Computed values

Crystal & System & Theory & Remark & Result \\
\hline
the reaction Ta(N(CH3)2)5(NH2)* → Ta(N(CH3)2)4(NH2)* + N(CH3)2* on N-terminated ε-TaN(10-11) & - & optB88-vdW//rev-vdW-DF2 & this method puts whole depositions too far uphill & reaction energy (each species adsorbed separately) -2.53 eV \\
a-InGaZnO (In:Ga:Zn = 2:3:1) & O atom (bonded to 2 In and 1 Ga; 2.56 Å from the defect) at an O vacancy holding one H (charge +1; as H on metal; the missing O was bonded to 1 In and 2 Ga; nearest metals Ga at 2.0 Å, In at 2.0 Å, Ga at 2.4 Å, Ga at 3.5 Å and Zn at 3.5 Å) & HSE06 on r2SCAN geometries & such values missed their lab check; a learned potential made the glass & quadrupole coupling C_Q of ¹⁷O 4.92 MHz \\
clean monoclinic HfO$_{2}$(001) slab & surface Hf atom (bonded to 6 O, and to O of the adsorbate; 1.1 Å below the adsorbate-free surface's top heavy atom) beside intact adsorbed acetylacetone (enol), 0.95 nm⁻² coverage & r2SCAN ΔSCF on r2SCAN+rVV10 geometries & its lab check passed, but had no case like this; the surface is metastable, as it has a lower form; its calibration, in a metal, may not carry over; at best metastable, as a reacted form is lower; a bond of the surface opens; less sure for a transition metal in a compound & core-level Hf 4f7/2 binding energy (from the vacuum level of the adsorbate-free surface, calibrated to one measured line) 22.26 eV \\
amorphous InGaZnO4 of low density (4.75 g/cm³) & O atom (bonded to 2 In and 2 Ga; 3.10 Å from the defect) at an O vacancy holding one H (charge -1; as H on metal; the missing O was bonded to 3 In; nearest metals In at 1.6 Å, In at 1.9 Å, In at 2.1 Å, Zn at 3.0 Å and Zn at 3.3 Å) & LAK on r2SCAN geometries & such values missed their lab check; a learned potential made the glass; it may ionize in a larger cell; metals trap two of the electrons, and in HSE06 such forms are almost never as stable as charge +1 & quadrupole coupling C_Q of ¹⁷O -2.28 MHz \\